First-principles data

PBEsol on HSE06 geometries gives the nitrogen–hydrogen complex (N_i–H_i) in wurtzite GaN (charge +1, spin 1/2, about C1 symmetry, nucleus: Ga with 4 N at 1.95 to 1.97 Å, 2.91 Å from the atom with the most spin) a ⁶⁹Ga nuclear quadrupole coupling eQV_zz/h of -3.80 MHz and an atomic spin population (Voronoi partitioning) of 0.003 electrons.